Computed values

Calculations on B at the Σ3 (112)[1-10] symmetric tilt grain boundary of bcc Mo (energetically preferred interstitial position, 0.73 nm² of boundary area per solute atom) with r²SCAN (remark: this method missed its lab check) yield a segregation energy with respect to the interstitial solute in bulk Mo (negative if bound) of -1.32 eV.